First-principles data

Crystal	Symmetry	System	Theory	Remark	Lowest resonant phonon-scattering frequency (sharp or broad, from the scattering phase shifts) [THz]
GaAs (gallium monoarsenide)	-	beryllium dopant on a gallium site (Be_Ga), charge -1	r²SCAN + T-matrix	not checked against measurements; the defect's scattering is probably a little low; a charged defect's resonance can depend on the cell's size	3.6
4H-carborundum	P6_3mc	oxygen interstitial defect (O_i), 4H polytype, neutral	r²SCAN + T-matrix	not checked against measurements; rough, as an atom is too loosely held to be harmonic; its structure depends on the supercell's size	2.6
ZnInGaO4 (IGZO)	R3m	lithium dopant on an indium site (Li_In), ordered model, charge -2	r²SCAN + T-matrix	not checked against measurements; the defect's scattering is probably a little low; a charged defect's resonance can depend on the cell's size; the real, disordered material conducts heat much less well; rough, as an atom is too loosely held to be harmonic	4.1
MgO (magnesium monoxide)	-	germanium dopant on a magnesium site (Ge_Mg), neutral	HSE06 (partly with r²SCAN force constants) + T-matrix	not checked against measurements	4.4